{"compound": "alpha-aluminium oxide", "space_group": "R-3c", "system": "migration of the Zn_Al–V_Al pair, path: the lowest for long-range travel along one line, charge -4", "method": "DFT-PBEsol", "remark": "the pair may not be bound; a rival form or path lies close; not checked against measurements", "migration volume (positive if pressure raises the barrier) [Å^3]": 4.1, "strain derivative of the migration barrier for biaxial strain in the (001) plane (tensile positive) [meV/%]": -140, "(∂Em/∂ε)_min over orientations, uniaxial stress along [100], tension positive [meV/%]": -148, "maximum strain derivative of the migration barrier over orientations, uniaxial stress along [100] (tensile strain positive) [meV/%]": 39}
{"compound": "diamond (carbon)", "system": "B_i diffusion, path: the lowest for long-range travel, charge +1", "method": "hybrid DFT (HSE06)", "remark": "a rival form or path lies close; the same calculation in r2SCAN missed its lab check", "migration volume (positive if pressure raises the barrier) [Å^3]": -1.4, "dE_m/dε for in-plane biaxial strain, (001) plane (ε > 0 in tension, min. over orientations) [meV/%]": -12, "dE_m/dε for in-plane biaxial strain, (001) plane (ε > 0 in tension, max. over orientations) [meV/%]": 112, "(∂Em/∂ε)_min over orientations, uniaxial stress along [110], tension positive [meV/%]": -186, "maximum strain derivative of the migration barrier over orientations, uniaxial stress along [110] (tensile strain positive) [meV/%]": 175}